- O vacancy near the interface of amorphous SiO$_{2}$ on one-layer MoS$_{2}$, 7.5 Å from interface 1 in a-SiO$_{2}$, coordinated by 2 Si: r2SCAN+rVV10 (remark: one site in one model; one charge is only metastable; the same calculation in HSE06 missed its lab check) transition level above valence band of monolayer MoS2 (+1/0) -1.62 eV